PBEsol+SOC predicts that Ti3Si (Pmmn) has a near-Fermi-level density of states (DOS, window half-width ≈ 0.2 eV) of 0.769 states/eV per atom. DFT (PBEsol) predicts that cubic NiPt$_{3}$Al$_{8}$ (Pm$\bar{3}$m, #221) has a bulk modulus K of 134 GPa. SevenNet-l3i5 (machine-learned potential) gives tetragonal Fe$_{4}$AlGa$_{3}$Ge$_{4}$ (I4mm, #107) a formation energy per atom of -0.16 eV per atom. HSEsol+SOC gives orthorhombic Ba$_{2}$Ga$_{2}$O$_{5}$ (Imma, #74) a theoretical minimum direct band gap of 2.783 eV. DFT (PBEsol) predicts that rhombohedral ZnInAsS (R3m, #160) has an elastic modulus C$_{44}$ of 23.90 GPa, a Poisson's ratio (Voigt–Reuss–Hill average) of 0.308, a polycrystalline longitudinal elastic wave velocity v$_{l}$ of 4.405 km s⁻¹, an aggregate shear-wave velocity V$_{S}$ of 2.318 km s⁻¹ and a θ$_{D}$ from the mean sound velocity of 267.9 K. r2SCAN meta-GGA predicts that tetragonal Mg$_{2}$AgInSe$_{4}$ (I$\bar{4}$2m, #121) (at 1 GPa) has an a-axis lattice constant of 6.041 Å, a c of 11.68 Å, a D$_{calc}$ of 4.575 g/cm^3, a mean nearest-neighbour (NN) spacing of 2.574 Å, a minimum first-shell coordination distance d$_{min}$ of In of 2.585 Å and a longest In bond length in the first coordination shell of 2.585 Å. optB86b-vdW predicts that rhombohedral BaPdCdGa (R3m, #160) (+2% axial strain in the [0001] direction) has a volume of 26.2 Å³/atom. HSE06 hybrid DFT predicts that trigonal RbNaTeCl$_{6}$ (P312, #149) (remark: doubtful) has a directionally averaged hole effective mass (harmonic mean) of 4.849 m_e. optB86b-vdW predicts that tetragonal YPtAu$_{2}$ (P4/mmm, #123) has a volume of 18.9 Å³/atom. HISS predicts that tetragonal Ta$_{2}$NbSi$_{2}$ (P4/mbm, #127) has a volume of 15.5 Å³/atom. r2SCAN+D3(BJ)-ATM gives tetragonal Mg$_{2}$CuInS$_{4}$ (I$\bar{4}$2m, #121) a formation energy per atom of -1.19 eV per atom. DFT (PBEsol) predicts that rhombohedral InGaNAs (R3m, #160) (-3% (0001) biaxial strain) has a strain-induced change in total energy of 16.59 meV/atom and a mean in-plane stress σ$_{∥}$ (positive = tensile) of -4.998 GPa. r2SCAN meta-GGA predicts that TaZrC2 (Pmmn) (on the lattice of TaNbC2) has a resistivity ρ at 300 K of 14.5 μΩ·cm. r2SCAN meta-GGA predicts that Ca3BrCl5 (Amm2) (remark: without LO-TO splitting) has a highest optical phonon frequency at Γ of 236 cm⁻¹. r2SCAN meta-GGA gives 9R perovskite BaSiO$_{3}$ a theoretical minimum direct band gap of 4.575 eV. r2SCAN meta-GGA gives MgPbSn4Se6 (P2/m) a formation energy per atom of -0.60 eV per atom.